Computed values

formula, symmetry, method, volume [Å³ per atom]
CaCu, Cmcm, SevenNet-l3i5 (machine-learned potential), 23.8